Formula, Space group, Case, Theory, Remark, Result
W3MoS4Se4, "Pm, No. 6", -1.5% uniaxial deformation along [010], PBE+D3(BJ), -, calculated lowest direct bandgap 1.145 eV
In2BN2As, Imm2, -, SCAN, -, calculated band gap 0.00 eV
Rb3K3Cu2O2, "P-4m2, No. 115", -, DFT-PBE, -, minimum optical phonon frequency ω_min at the Γ point (imaginary modes negative) 29.42 cm^-1
HfVS4, "I-4m2, No. 119", under 5 GPa pressure, DFT-PBEsol, -, volume per atom 17.7 Å3/atom
SnGeSi2Te8, "P3, No. 143", -, revTPSS, -, mean density of states in a window of roughly ±0.4 eV centred on EF 0.621 states/eV per atom
Zr4CoIr3Sb4, "P-43m, No. 215", -, DFT (LDA), without LO-TO splitting, maximum zone-center phonon frequency (no LO-TO splitting) 253 cm^-1
LiHgSi12, P6/mmm, -, DFT-PBEsol, doubtful: it relaxed to a cell whose proportions differ from the given one's by over 8%, mean density of states in a window of roughly ±0.4 eV centred on EF 0.384 states/eV per atom
Hf5CN4, "I4/m, No. 87", -, PET-OMat-S (machine-learned potential), -, bulk modulus B0 251 GPa
BaAgCoF6, "Cc, No. 9", -, PBE+U, -, magnetic moment per atom 0.44 μB/atom
K2TlBiCl6, "Fm-3m, No. 225", -, AM05, -, volume per atom 36.8 Å3/atom
CdI2-type iron(II) bromide, -, "under uniaxial strain of +1% in the [11-20] direction, other dimensions fixed", rev-vdW-DF2, -, calculated band gap 0.00 eV
CuPt-ordered GaAlAs2, "R3m, No. 160", +2.4% uniaxial deformation along [0001], PBE0@PBE, -, calculated lowest direct bandgap 2.140 eV